Simulation summary

bare Mo(110), tetrakis(dimethylamido)molybdenum adsorbed on a full inhibitor layer of acetic acid (bound by AcOH → C2H3O* + O* + ½ H2; 3.9 per nm²), 1.54 nm² cell, gas at 10 Pa
functional: transition-state theory on r2SCAN+rVV10
remark: not checked against measurements; the adsorbed precursor is ionized, so this holds only at about one per cell; with estimated vibrations
log10(θ) at adsorption-desorption equilibrium for the intact molecule, 250 °C, reactions ignored: -4.0